Within hybrid DFT (HSE06), C₁₈H₁₀FeN₆Pd (space group Pnnm, No. 58) is found to have a calculated band gap of 3.5 eV.
Ra₂AtBrF₂ (space group P4mm, No. 99) was studied in hybrid DFT (HSE06), where its calculated band gap equals 4.8 eV.